Ag1 Ba1 Se3 Y1 [Cmcm] by derived from the RPA on the volume (on r2SCAN's orbitals) => density calculated in the random-phase approximation 5.923 g/cc
Cu1 Sc1 Si1 [Pnma] by derived from the RPA on the volume (on r2SCAN's orbitals) => density calculated in the random-phase approximation 4.84 g/cc [experiment: density 4.81 g/cm³ (TiNiSi type, X-ray density, X-ray diffraction)]
TaNi9Sb2 [P4/mmm] by derived from the RPA on the volume (on r2SCAN's orbitals) => density calculated in the random-phase approximation 10.41 g/cc
SrLa4H10 [R-3m] by derived from the RPA on the volume (on r2SCAN's orbitals) => density calculated in the random-phase approximation 4.797 g/cc
Ba2Ta2O7 [Fd-3m] by derived from the RPA on the volume (on r2SCAN's orbitals) => density calculated in the random-phase approximation 7.73 g/cc
PuNi3-type ThFe3 by derived from the RPA on the volume (on r2SCAN's orbitals) => density calculated in the random-phase approximation 9.92 g/cc
Al3 Ca2 Cu7 [P2/m] by derived from the RPA on the volume (on r2SCAN's orbitals) => density calculated in the random-phase approximation 5.23 g/cc
magnesium pyrovanadate (Mg2V2O7) [C2/m] by derived from the RPA on the volume (on r2SCAN's orbitals) => density calculated in the random-phase approximation 3.27 g/cc [experiment: Mg2V2O7 (triclinic, P-1): density 3.1 g/cm³]
quartz-type boron phosphate [P3121] by derived from the RPA on the volume (on r2SCAN's orbitals) => density calculated in the random-phase approximation 3.106 g/cc [experiment: density 3.05 g/cm³ (high-pressure trigonal, quartz form, experimental density)]
InAsO4·H2O [P-1] by derived from the RPA on the volume (on r2SCAN's orbitals) => density calculated in the random-phase approximation 4.599 g/cc [experiment: InAsO4(H2O) (triclinic): density 4.598 g/cm³ (calculated from X-ray cell)]
Al4 Hf1 O8 [C2/m] by derived from the RPA on the volume (on r2SCAN's orbitals) => density calculated in the random-phase approximation 4.914 g/cc
In2Te [P4/nmm] by derived from the RPA on the volume (on r2SCAN's orbitals) => density calculated in the random-phase approximation 6.66 g/cc [experiment: In2Te (phase not stated): density 6.47 g/cm³]